Calculated properties

rSCAN predicts that trigonal NiS₂ (P3̄m1) has a DOS near EF (about ±0.2 eV) of 0.390 states/eV per atom and a ⟨vF⟩ of 3.894 10⁵ m/s.

DFT (LDA) gives Cu5Ag (F-43m) a DOS near EF (about ±0.2 eV) of 0.309 states/eV per atom.